crystal & space group & case & method & remark & electron effective mass [mₑ] & experiment \\
\hline
magnesite (MgCO₃) & - & (0001) plane strained biaxially by +1% & GGA-PBEsol & - & 1.17 & - \\
Al2AsSb & P-4m2 & +1.5% biaxial strain in the (001) plane & r²SCAN & - & 0.18 & - \\
trigonal LaYO₃ & P3m1, No. 156 & - & GGA-PBEsol & - & 0.97 & - \\
cubic CaF₂ & Fm-3m, No. 225 & (001) plane strained biaxially by -3% & DFT-LDA & - & 0.56 & - \\
tetragonal BeZnS₂ & P-4m2, No. 115 & [100] axis strained uniaxially by -3.6% & GGA-PBEsol & - & 0.39 & - \\
tetragonal CdZnTe₂ & P-4m2, No. 115 & - & GGA-PBE & - & 0.06 & - \\
sphalerite (ZnS) & - & (001) plane strained biaxially by -1.5% & optB88-vdW & - & 0.17 & unstrained ZnS (zincblende, F-43m): electron mass = 0.34 m_e (average mass at zone centre) \\
2H-SnS2 & P-3m1 & -0.75% biaxial strain in the (0001) plane & PBE+D3(BJ) & - & 0.38 & - \\
BN & F-43m & +2% biaxial strain in the (001) plane & DFT-LDA & - & 0.39 & - \\
tetragonal Cu₂ICl & P-4m2, No. 115 & - & GGA-PBEsol & - & 0.18 & - \\
Lu2InN3 & P-3m1 & - & GGA-PBEsol & - & 0.38 & - \\
antifluorite Li2Te & Fm-3m & -1.2% uniaxial strain along [111] & GGA-PBEsol & - & 0.34 & - \\
tetragonal HfSnO₄ & I4₁md, No. 109 & - & PW91 & - & 0.32 & - \\
tetragonal Sc₂AlN₃ & I4/mmm, No. 139 & uniaxial strain ∥ [001]: +4.5%, transverse dimensions constant & GGA-PBEsol & - & 0.19 & - \\
tetragonal Li₂CN₂ & I4/mmm, No. 139 & - & r²SCAN & - & 0.73 & - \\
trigonal GaBP₂ & P3m1, No. 156 & - & GGA-PBEsol & doubtful: the gap is so narrow that the bands may be inverted & 0.31 & - \\